r2SCAN meta-GGA predicts that orthorhombic ScFe6Ga6 (space group Immm) has a rms displacement at 298 K (Sc, a) of 0.087 Å, a rms displacement at 298 K (Sc, b) of 0.103 Å, a rms displacement at 298 K (Sc, c) of 0.086 Å, a rms displacement at 298 K (Fe, a) of 0.063 Å, a rms displacement at 298 K (Fe, b) of 0.068 Å and a rms displacement at 298 K (Fe, c) of 0.063 Å.